- VO in Pmmn, (010) slab, on: cation: r2SCAN+U ΔE_H* (metal/metalloid ion site) 0.04 eV, energy of adsorption of OH at a metal or metalloid ion site -1.13 eV, adsorption energy of H minus that of OH, both on a metal or metalloid ion 1.17 eV